Calculated properties

Crystal; Symmetry; Case; Theory; Remark; Result
NiSi; Pnma; free-standing 0.83 nm thick (010) film, 5 atomic layers, 300 K, current along [100]; PBEsol on rescaled r2SCAN geometries; not checked against measurements; "width-normalised ballistic conductance for a chemical potential shift of -0.2 eV 5.75 G₀/nm; width-normalised ballistic conductance for a chemical potential shift of -0.1 eV 5.41 G₀/nm; width-normalised ballistic conductance for a chemical potential shift of +0.1 eV 6.20 G₀/nm; width-normalised ballistic conductance for a chemical potential shift of +0.2 eV 6.75 G₀/nm"
Ir; No. 225; unsupported (111) film with a thickness of 4 nm, made, number of atomic layers: 18, T: 300 K, transport axis: [10-1]; DFT (r2SCAN); "not checked against measurements; a lower magnetic state may have been missed"; "width-normalized ballistic conductance 91.7 G₀/nm; ballistic electrical conductance divided by cross-section area 1.77 ×10¹⁵ S/m²; ballistic conductance per area normalized to the bulk value 0.884; (σ/τ)/(σ/τ)_bulk at equal constant τ 0.756"
Mo; No. 229; unsupported (110) film with a thickness of 1.78 nm, made, number of atomic layers: 8, T: 300 K, transport axis: [1-1-1]; PBEsol + non-self-consistent spin-orbit coupling on rescaled r2SCAN geometries; not checked against measurements; "width-normalised ballistic conductance for a chemical potential shift of -0.2 eV 30.1 G₀/nm; width-normalised ballistic conductance for a chemical potential shift of -0.1 eV 30.5 G₀/nm; width-normalised ballistic conductance for a chemical potential shift of +0.1 eV 32.5 G₀/nm; width-normalised ballistic conductance for a chemical potential shift of +0.2 eV 34.5 G₀/nm"
AlRu; No. 221; unsupported (100) film with a thickness of 0.45 nm, made, 3 atomic planes, both outermost planes Al, [010] transport at 300 K; RPBE on rescaled r2SCAN geometries; not checked against measurements; "width-normalised ballistic conductance for a chemical potential shift of -0.2 eV 2.76 G₀/nm; width-normalised ballistic conductance for a chemical potential shift of -0.1 eV 3.37 G₀/nm; width-normalised ballistic conductance for a chemical potential shift of +0.1 eV 3.98 G₀/nm; width-normalised ballistic conductance for a chemical potential shift of +0.2 eV 4.41 G₀/nm"
Rh; No. 225; unsupported (110) film with a thickness of 0.67 nm, made, number of atomic layers: 5, T: 300 K, transport axis: [001]; DFT (r2SCAN); "not checked against measurements; magnetic here, unlike the bulk, perhaps spuriously; functionals differ widely on its moments"; "width-normalised ballistic conductance for a chemical potential shift of -0.2 eV 14.5 G₀/nm; width-normalised ballistic conductance for a chemical potential shift of -0.1 eV 13.9 G₀/nm; width-normalised ballistic conductance for a chemical potential shift of +0.1 eV 13.5 G₀/nm; width-normalised ballistic conductance for a chemical potential shift of +0.2 eV 14.4 G₀/nm"
Cu; No. 225; unsupported (111) film with a thickness of 0.83 nm, made, number of atomic layers: 4, T: 300 K, transport axis: [10-1]; PBEsol on rescaled r2SCAN geometries; not checked against measurements; "width-normalized ballistic conductance 13.2 G₀/nm; ballistic electrical conductance divided by cross-section area 1.24 ×10¹⁵ S/m²; ballistic conductance per area normalized to the bulk value 1.05; (σ/τ)/(σ/τ)_bulk at equal constant τ 0.985"